We ran PET-OMat-S (machine-learned potential) on orthorhombic TiSi3C4 (Amm2) (-2% (001) biaxial strain) and found that its atomic volume is 11 Å3/atom.
We ran r2SCAN+D3(BJ) on rhombohedral CaAgTeCl (R-3m) (remark: without LO-TO splitting) and found that its maximum zone-center phonon frequency (no LO-TO splitting) is 225 cm-1.